{"formula": "cubic RhPdNiAl(110) surface", "sg": "F-43m", "case": "8.4 Å slab", "xc": "DFT (PBEsol)", "magnetization M [μ_B/atom]": 0.2}
{"formula": "Zr₂O", "case": "(010) film, ≈8 Å thick, Zr → Ti substitution at the outermost Zr sites", "xc": "PBEsol+SOC", "theoretical VBM–CBM gap [eV]": 0.0}